According to r2SCAN meta-GGA, SbSO3F in P21/m, #11 (remark: without LO-TO splitting) has a highest Γ-point phonon frequency of 977 cm^-1.

At the HSE06 hybrid DFT level, HfAu in P4/nmm (on the lattice of TaAu) (remark: doubtful) shows an average Fermi velocity of 3.415 10⁵ m/s.

According to PET-OMat-S (machine-learned potential), PbTlKI4 in Cm, #8 has an E_f of -1.01 eV per atom.

At the PET-OMAD-S (machine-learned potential) level, Ru2WNbTa2 in Cmmm, #65 (-1.5% [001] uniaxial strain) shows a lowest zone-center optical phonon frequency (negative if imaginary) of 106.8 cm^-1.

At the HSE06 hybrid DFT level, CaLiAs in P63/mmc, #194 (constrained to the LiSrAs lattice) shows a calculated smallest direct gap of 1.735 eV.

At the HSE06 hybrid DFT level, RuMnYP2 in I-4m2, #119 shows a DOS within ~0.4 eV of EF of 0.339 states/eV per atom and a highest Γ-point phonon frequency of the simulation cell of 469.0 cm^-1.

At the r2SCAN meta-GGA level, ordered Ga0.5Al0.5Sb in P21/m, #11 shows a volumetric mass density of 4.774 g/cm³, a mean distance to the closest neighbouring atom of 2.593 Å, an a-axis lattice constant of 7.557 Å, a cell length b of 4.372 Å, a cell parameter along the c axis of 7.592 Å and an interaxial angle β in the conventional cell of 109.3 °.

At the GGA-PBEsol level, chalcopyrite BeSiN2 (2.5 GPa) shows a calculated smallest direct gap of 3.403 eV.

According to r²SCAN+D3(BJ), Cd5OSe4 in I-4m2, #119 has an average volume per atom of 25.2 Å3/atom.

At the PET-OMAD-S (machine-learned potential) level, GaCuRhIr in F-43m, #216 shows a polycrystalline shear modulus in the Voigt-Reuss-Hill approximation of 87.87 GPa, a Hill-averaged Young's modulus of 232.7 GPa, a c11 of 288.9 GPa, a c12 of 185.6 GPa, a c44 of 125.4 GPa and an isotropic Poisson ratio (VRH) of 0.324.

At the MS1 level, DyNaS2 in R-3m, #166 (-2% (11-20) biaxial strain) shows a maximum local spin moment of 4.760 μ_B.

According to PET-OMAD-S (machine-learned potential), Ti2Cu2InGa in P-6m2 has a polycrystalline shear modulus in the Voigt-Reuss-Hill approximation of 56.59 GPa, a Hill-averaged Young's modulus of 146.1 GPa, a c11 of 221.5 GPa, a c12 of 97.51 GPa, a c13 of 73.30 GPa and a c33 of 147.8 GPa.

According to sX-LDA, Ga2Se2S in Cm (remark: doubtful: it includes the strain energy of another functional's geometry) has a ΔH_mix relative to Ga2S3 (Cmc21) and Ga2Se3 (Cmc21) of 9.788 meV/atom.

At the r2SCAN meta-GGA level, RuW2Ta3 in P4/mmm, #123 shows an E_f of -0.25 eV per atom.

At the HISS level, Co2YGe2 in Fmmm, #69 shows a calculated band gap Eg of 0.00 eV.

At the r2SCAN meta-GGA level, ordered Ge0.5Si0.5O2 in I41md, #109 shows an a-axis lattice constant of 6.081 Å, a cell parameter along the c axis of 5.544 Å, a volumetric mass density of 5.336 g/cm³, a mean distance to the closest neighbouring atom of 1.783 Å, a shortest O–neighbor distance in the first coordination shell of 1.760 Å and a longest center-to-vertex distance in the O coordination polyhedron of 1.875 Å.

At the BLYP level, TaFeBa2O6 in Fm-3m, #225 (remark: not the ground state; doubtful: it includes the strain energy of another functional's geometry) shows an E_f of -2.76 eV per atom.

According to r²SCAN0+SOC, HgCd4SeTe4 in I-4, #82 has a calculated band gap Eg of 1.78 eV.

According to GGA-PBEsol, Sn2Ge3C in P3m1, #156 (+1.2% (10-10) biaxial strain) (remark: without LO-TO splitting) has a highest Γ-point phonon frequency of 570 cm^-1.

At the GW (G0W0 from r²SCAN) level, ordered Zn0.5Cd0.5O in I-42d, #122 (12 GPa) shows a calculated smallest direct gap of 1.215 eV.

According to r2SCAN meta-GGA, MgScTi in I4mm has a room-temperature resistivity of 28.2 micro-ohm cm.

At the r2SCAN meta-GGA level, In3Al2As3Bi2 in R3m, #160 shows a lowest zone-center optical phonon frequency (negative if imaginary) of 21.72 cm^-1.

According to GGA-PBEsol, TaHf3CN3 in Immm, #71 has a lowest zone-center optical phonon frequency (negative if imaginary) of 97.60 cm^-1, an electron-phonon coupling constant λ of 0.736 and an electron mean free path at 300 K of 5.255 nm.

According to GGA-PBEsol, Bi2ZnSrCs2 in P-4m2, #115 has a c33 of 23.73 GPa, a c44 of 3.71 GPa, an isotropic Poisson ratio (VRH) of 0.322, a longitudinal wave velocity of the polycrystalline aggregate of 2.128 km/s, a S-wave velocity of the polycrystalline material of 1.089 km/s and a Debye temperature from elastic constants of 105.8 K.

According to HSE06 hybrid DFT, Sn2Ge3Se2Te3 in R3m, #160 has a calculated band gap Eg of 0.40 eV.

At the DFT-LDA level, GaCuTe2 in Cm, #8 shows a calculated band gap Eg of 0.00 eV. As measured, GaCuTe2 (chalcopyrite, I-42d) has a band gap of 1.24 eV.

At the r2SCAN meta-GGA level, Ga3BP4 in R3m, #160 (uniaxially strained by +2% along [0001], zero transverse strain) shows a calculated band gap Eg of 1.05 eV.

At the GGA-PBEsol level, AlFe2Zr2 in Immm, #71 shows a Debye temperature from elastic constants of 363.6 K.

At the r²SCAN+rVV10 level, PbI2 in Cmc21, #36 shows an a-axis lattice constant of 4.562 Å, a cell length b of 7.895 Å, a cell parameter along the c axis of 14.13 Å, a volumetric mass density of 6.016 g/cm³, a mean distance to the closest neighbouring atom of 3.235 Å and an average nearest-neighbor distance around I (CN = 3) of 3.236 Å. In the lab, PbI2 (2H, P-3m1) shows a density of 6.16 g/cm³.

According to HSE06 hybrid DFT, Ga2Au2S3Se in C2, #5 (remark: without LO-TO splitting) has a highest Γ-point phonon frequency of 349 cm^-1.

According to PET-MAD-S 1.6 (machine-learned potential), NbAs in I41md, #109 has a lowest zone-center optical phonon frequency (negative if imaginary) of 146.9 cm^-1.

At the PET-MAD-S 1.6 (machine-learned potential) level, Al6ZnMg2 in C2/m, #12 (remark: without LO-TO splitting) shows a highest Γ-point phonon frequency of 369 cm^-1.